Computed values

| formula | space group | theory | heat of formation [eV per atom] |
|---|---|---|---|
| monoclinic copper beryllium bromide (CuBeBr3) | C2/m | r2SCAN+rVV10 | -0.8 |
| rhombohedral La3Pd4 intermetallic | R-3 | r2SCAN+rVV10 | -0.8 |
| trigonal lithium copper iodide (LiCu2I3) | P3m1 | r2SCAN+rVV10 | -0.6 |
| monoclinic potassium aluminum telluride (KAlTe2) | C2/c | r2SCAN+rVV10 | -0.9 |
| monoclinic CsSb2F7 | C2/c | r2SCAN | -2.7 |
| orthorhombic Tb2Ni2In intermetallic | Cmmm | r2SCAN | -0.6 |
| CaMo2Si2C | P4/mmm | PBE | -0.3 |
| trigonal lithium rhodium oxide (LiRhO2) | P-3m1 | r2SCAN+rVV10 | -1.4 |